At the r²SCAN+rVV10 level, the reaction N-H* + AlMe2(OiPr) → N-AlMe(OiPr)* + CH4 (first ligand exchange) on Si(100)-(2×1), with one NH2 and one H on each dimer, and every NH2 on the same side of the row (1.18 nm² cell) (remark: its k-points omit Γ, so the gap may be too wide) shows a vacuum-aligned lowest empty level of the slab after reaction and purge of any gaseous product of -2.59 eV.